| compound | space group | system | functional | remark | result |
|---|---|---|---|---|---|
| Pca2₁ HfO₂ with 6.25% Er on cation sites, compensated by vacancies on 1.56% of O sites | - | clamped to the polar phase's (001) plane at 0% biaxial strain, in its own lowest orientation, one quasi-random Hf30Er2O63 cell | LDA | not checked against measurements | film energy relative to the polar orthorhombic phase (Pca2_1) film 0.0 meV per formula unit |
| Co(iPr-amd)2 adsorbed on Co/Si-terminated CoSi(100) precovered with 5.1 Cl per nm² | - | 1.56 nm² cell, iPr-amd: N,N'-diisopropylacetamidinate | RPBE//rev-vdW-DF2 | the same calculation in rev-vdW-DF2 missed its lab check on clean surfaces; includes a transfer of charge that depends on the cell, and is probably overstated; close to its periodic image, so may depend on the cell's size; may be bound too weakly, as this method favours another spin; it binds differently on the clean surface | ΔE_ads relative to the clean surface (positive = weaker adsorption) 0.32 eV |
| AlRh | No. 221 | vacancy-mediated Nb diffusion, on Rh's site, paired with a vacancy of Rh | optB86b-vdW on r2SCAN geometries | not checked against measurements; an upper bound; activation energies built on it missed their lab check | migration barrier in all three dimensions 3.37 eV; maximum saddle-point energy of the dopant-moving jumps, with the lowest dopant–vacancy pair as zero 2.58 eV |
| Q³ α-cristobalite SiO₂(101) surface (4.9 SiOH nm⁻²) | - | band of the wag of NH2 bonded to Mo (one mode per cell) at the reacting site after the step O-MoOCl3* + NH3 → O-MoOCl2(NH2)* + HCl (earlier: MoOCl4 binds at O-H and loses Cl as HCl), 1.6 nm² cell | PBEsol | not checked against measurements; the product may have lower forms; rough, from few k-points | integrated IR absorption intensity per cell, summed over both in-plane polarisations 100 km/mol |
| diffusion of the pair of substitutional B and a vacancy on Si sites along the Σ11 (113)[1-10] symmetric tilt grain boundary in fluorite NiSi2 | - | - | r²SCAN | not checked against measurements | energy change on moving the defect from bulk NiSi₂ to the boundary (negative if energetically favourable) -1.07 eV |
| reactant-side complex (gas-phase protolysis, Sn(CH₃O)(CH₃)₃ + CH₃OH → Sn(CH₃O)₂(CH₃)₂ + CH₄) | - | singlet | PBE0-D3(BJ)//ωB97X-D3(BJ) | not checked against measurements | enthalpy relative to the separated reactants at 298 K -33.7 kJ mol⁻¹ |
| 3C-SiC | F-43m | N on C's site next to a vacancy of Si, 3C polytype, charge -1, spin 1, about C3v symmetry, nucleus: C with 4 Si at 1.88 to 1.91 Å, 2.97 Å from the atom with the most spin, mean of 6 alike | HSE06 | - | ¹³C isotropic hyperfine parameter a_iso 6.77 MHz; b(¹³C) (where A∥ = a + 2b) 1.68 MHz; site spin magnetisation (Voronoi-cell integration) 0.030 electrons; site-projected net spin of s character (PAW sphere) 0.002 electrons; p contribution to the site's PAW-sphere spin magnetisation 0.017 electrons |
| hydroxylated (0001) slab of wurtzite ZnO (bridging OH: 5.6 nm⁻²) | - | C atom (in C2H7GaNO; bonded to 3 H and N; one of 2 alike) of the adsorbed product of the step O-Ga(NMe2)2* + H2O → O-Ga(NMe2)(OH)* + HNMe2 (earlier: Ga(NMe2)3 monomer binds at O-H and loses NMe2 as HNMe2), coverage 0.92 per nm² | r2SCAN on r2SCAN+rVV10 geometries | the slab has an unscreened polarization field; the product may have lower forms | C Bader charge (ground state) 0.32 e; final-state partial charge on C from Bader analysis, including the charge of the core hole -0.78 e; extra electrons in the adsorbate's Bader volumes with the core hole relative to the ground state (overestimate of charge transfer) 0.18 |
| tetragonal (P42/nmc) HfO2 with La on 6.25% of the cation sites and W on 3.12% of the cation sites | - | stress-free, one quasi-random Hf29La2WO64 cell | HSE06 | the same calculation in r2SCAN+rVV10 missed its lab check; the tetragonal cell is distorted, and is tetragonal only on average | ⟨ε^S⟩, static relative permittivity 44.3; lowest principal static dielectric constant at constant strain 21.1; middle principal static relative permittivity at fixed strain 45.3; largest principal static relative permittivity ε^S 66.3 |
| amorphous Ga-Zn oxide (Ga:Zn = 5:1) | - | Ga atom (bonded to 4 O; to 5 O without the defect; 3.69 Å from the defect) at an O vacancy with one H 3.9 Å away (charge +1; as H on metal; the missing O was bonded to 3 Ga; the metals nearest to the vacant site are Ga at 1.8 Å, Ga at 2.1 Å, Ga at 2.4 Å, Ga at 2.9 Å and Ga at 3.2 Å) | LAK on r2SCAN geometries | such values missed their lab check; a learned potential made the glass | ⁷¹Ga QCC (C_Q) -20.8 MHz |
| rutile-phase GeO₂ (space group P42/mnm) with 4.17% of the Ge atoms replaced by Ti (1.5×10²¹ cm⁻³) | - | periodic array of neutral dopants, at the undoped r2SCAN lattice, no spin-orbit coupling | LAK on r2SCAN geometries | not checked against measurements | mean energy of the lowest Ti d resonance in the conduction band relative to the VBM 3.54 eV; bottom edge of the lowest conduction-band Ti d level, measured from the VBM 3.45 eV; maximum energy of the lowest Ti d-derived band within the conduction band above E_VBM 3.63 eV; filling of the lowest Ti d level in the conduction band 0.0 %; Ti-projected weight of the lowest Ti d state in the conduction band 85 % |
| gaseous SiH2(NHtBu)2 | - | name: bis(tert-butylamino)silane (BTBAS) | G0W0@ωB97X-D3(BJ)//ωB97X-D3(BJ) | - | E_B of occupied level 13 (numbered from the HOMO, degenerate levels grouped) 15.3 eV; E_B of occupied level 14 (numbered from the HOMO, degenerate levels grouped) 15.6 eV; E_B of occupied level 15 (numbered from the HOMO, degenerate levels grouped) 16.1 eV; E_B of occupied level 16 (numbered from the HOMO, degenerate levels grouped) 17.3 eV; E_B of occupied level 17 (numbered from the HOMO, degenerate levels grouped) 18.4 eV; E_B of occupied level 18 (numbered from the HOMO, degenerate levels grouped) 18.8 eV |
| the gas-phase ligand exchange Ta(N(CH3)2)5 + AlH(CH3)2 → TaH(N(CH3)2)4 + Al(N(CH3)2)(CH3)2 | - | - | ωB97M-V//ωB97X-D3(BJ) | - | Eckart κ(T) for the highest transition state at T = 100 °C 1; Eckart κ(T) for the highest transition state at T = 200 °C 1; Eckart κ(T) for the highest transition state at T = 300 °C 1; Eckart κ(T) for the highest transition state at T = 400 °C 1 |
| bare β-Si3N4(10-10) | - | recoil ejection of Si from the surface, kick along the outward normal to the Si atom, which has 3 Si-N bonds to the surface and lies 0.08 Å below the highest atom, 1.32 nm² cell at 0 K | r²SCAN | not checked against measurements | ΔE for removal of neutral Si to infinity (all atoms frozen) 13.45 eV |
| polar orthorhombic (Pca21) HfO2 with Sr on 6.25% of the cation sites and Nb on 12.5% of the cation sites | - | stress-free, one quasi-random Hf26Nb4Sr2O64 cell, single domain, axis 1 the long one and 3 along the polarization as counted from fluorite | r2SCAN+rVV10 | not checked against measurements | 33 component of the piezoelectric strain tensor d -0.8 pm/V; 31 component of the piezoelectric strain tensor d -5.3 pm/V; 32 component of the piezoelectric strain tensor d -2.7 pm/V; 15 component of the piezoelectric strain tensor d -2.3 pm/V; 24 component of the piezoelectric strain tensor d 9.9 pm/V; thin-film piezoelectric coefficient d33,f along c, substrate-clamped -3.07 pm/V |
| a-In–Ga–Zn–O with cation ratio In:Ga:Zn = 4:2:3 | - | In atom (neighbours O at 2.03, 2.06 and 2.10 Å; nearest metal Zn at 2.70 Å; 3.54 Å from the defect) with the most spin in its sphere at an O vacancy holding one H (charge 0; as H on metal; the missing O was bonded to 2 In and 1 Zn; nearest metals Zn at 1.8 Å, In at 1.8 Å, In at 3.3 Å, Ga at 3.5 Å and In at 3.5 Å) | HSE06 on r2SCAN geometries | a learned potential made the glass; it may ionize in a larger cell; this form is never the stable one in HSE06 | spin-up minus spin-down s-electron count in the atomic PAW sphere 0.168 electrons; p spin population ρ_p inside the atom's PAW sphere 0.081 electrons; d-projected spin population within the atomic PAW sphere 0.004 electrons |
| rutile (TiO₂) | - | Mn_Ti defect, charge 0, spin 3/2, about D2h symmetry, nucleus: Ti with 6 O at 1.92 to 2.00 Å, 3.56 Å from the atom with the most spin, mean of 4 alike | r2SCAN on HSE06 geometries | hardly checked against measurements for such a metal; in a test radical the isotropic part was over 25% off the all-electron value | isotropic HFCC of titanium-47 -0.47 MHz; A_dip(⁴⁷Ti) (A∥ = A_iso + 2A_dip) -0.13 MHz |
| MgO | Fm-3m | Na on Mg's site next to a vacancy of O, charge 0, spin 1/2, about C4v symmetry, nucleus: O with 6 Mg at 2.09 to 2.11 Å, 6.33 Å from the atom with the most spin, mean of 4 alike | HSE06 | - | isotropic hyperfine parameter a for ¹⁷O -1.21 MHz; axial component of the ¹⁷O hyperfine tensor, (A∥ − A_iso)/2 -0.12 MHz; ¹⁷O NQCC 0.09 MHz; site spin magnetisation (Voronoi-cell integration) 0.001 electrons |
| interstitial hydrogen in amorphous indium germanium oxide (In:Ge = 5:1) | - | - | HSE06 | a learned potential made the glass; not checked against measurements; the RPA puts such levels lower in energy | standard deviation σ of the site-resolved (+1/-1) charge-state transition levels (hydride centers only at charge -1) 0.19 eV |
| theta-Al₂O₃ | - | (Si_Al–Si_Al) defect complex, charge -1, spin 1/2, on the Al site with 4 O at a mean 1.77 Å and the Al site with 6 O at a mean 1.93 Å, about Cs symmetry | PBEsol on HSE06 geometries | this charge is never the stable one | total aluminum spin population 0.34 electrons; total oxygen spin population 0.38 electrons; total silicon spin population 0.28 electrons |
| AlSc | No. 221 | Nb_Sc defect | optB86b-vdW on r2SCAN geometries | not checked against measurements | dissolution energy of Nb with elemental bulk Nb and Sc as reference states 1.15 eV |
| entrance complex for the Ta(CH₃O)₄(HCHO) + OH abstraction channel of the gas-phase O + Ta(CH₃O)₅ reaction | - | triplet | ωB97X-D3(BJ) | - | net spin population (α − β) on the first reactant moiety 0.75 |
| a-In–Ga–Zn–O with cation ratio In:Ga:Zn = 2:3:1 | - | O atom (bonded to 1 In, 1 Ga and 2 Zn at 1.91 to 2.19 Å), defect-free, quenched sample 6 | LAK on r2SCAN geometries | such values missed their lab check; a learned potential made the glass | ¹⁷O quadrupole coupling C_Q (eQV_zz/h) 1.98 MHz |
| Si nitride Si-N bond cleavage by HF₂⁻ (SiF₃-NHSiH₃ cluster, aqueous phase) | - | 1 further explicit water, etchant at 1 mol/L, associative path | DLPNO-CCSD(T)/CBS//B3LYP-D4 plus ωB97M-V/SMD solvation | this method missed its lab check; the change with temperature is unreliable; with so few waters the barrier may be far off; ωB97M-V's Si-N barriers are far below those from measured etch rates | base-10 logarithm of the per-bond Eyring rate in s⁻¹ at 80 °C and an etchant concentration of 1 mol L⁻¹ 7.1 |